## LaThN2Cl (space group #156)
r2SCANh results
calculated band gap: 2.55 eV

## AcOI (space group P4/nmm)
DFT (PBE) results
calculated band gap: 4.01 eV

## LiNi2ZnH6 (space group #146)
DFT (r2SCAN) results
calculated band gap: 0.00 eV

## RbNdS2 (space group #166)
r2SCAN+rVV10 results
remark: 4f levels left out
calculated band gap: 2.55 eV